{"formula": "Sn2Co2CuAg3", "sg": "Amm2, No. 38", "xc": "DFT-PBEsol", "density of states within about 0.2 eV of the Fermi level [states/eV per atom]": 0.774, "spin polarisation near the Fermi level [%]": -48.55, "largest spin moment on one atom [μB]": 1.219}
{"formula": "rock-salt InN", "case": "+1.5% (001) biaxial strain, out-of-plane dimension fixed", "xc": "MACE-MPA-0 (machine-learned potential)", "energy relative to the unstrained cell [meV/atom]": 6.581, "mean in-plane stress, positive in tension [GPa]": 5.164}